| crystal | symmetry | method | formation energy [eV per atom] |
|---|---|---|---|
| Cd4Zn4S3Se5 | P3m1 | PET-MAD-S 1.6 (machine-learned potential) | -0.8 |